Pd(100) surface at 345 K under an incident Pd flux of 0.001 ML/s by PBE barriers and bonds in kinetic Monte Carlo → base-10 logarithm of the areal density of islands in cm⁻² 12.52, uncovered fraction of the seed surface after depositing 1 ML 15.4 %